Formula  Case  Functional  Remark  Result
amorphous InGaZnO4  O atom (bonded to 1 In, 2 Ga and 1 Zn; 2.92 Å from the defect) at an O vacancy holding two H (charge 0; as two H on metals; the missing O was bonded to 1 In, 1 Ga and 1 Zn; nearest metals Ga at 1.9 Å, Zn at 2.3 Å, In at 2.5 Å, Ga at 2.8 Å and Ga at 3.1 Å)  HSE06 on r²SCAN geometries  such values missed their lab check; a learned potential made the glass; includes a lasting rearrangement of the glass; the sign means little, as η is near 1  ¹⁷O quadrupole coupling constant (C_Q) 3.53 MHz
methyl-capped low-cristobalite SiO2(101) with 2.4 trimethylsiloxyl groups and 2.4 OH per nm²  etch step (*O)Si(CH3)3 + HF(g) → (*O)SiF(CH3)2 + CH4(g) (HF replacing CH3), 1.63 nm² surface cell  HSE06-D3(BJ)//r²SCAN+rVV10  r2SCAN+rVV10 missed its lab check on barriers  ΔE‡ relative to the adsorbed state 1.71 eV; transition-state energy relative to the separated reactants 1.37 eV; reverse activation energy from the adsorbed products 3.20 eV